First-principles data

According to TASK, Si dangling bond back-bonded to two N and one O near the Si4O5N2/Si(001) interface (4.1 Å into the amorphous Si4O5N2 from interface 1) (remark: one site in one model; one charge is only metastable; the same calculation in HSE06 missed its lab check) has a defect level (+1/0) above E_V of silicon of -0.55 eV and a defect level (0/-1) above E_V of silicon of 1.19 eV.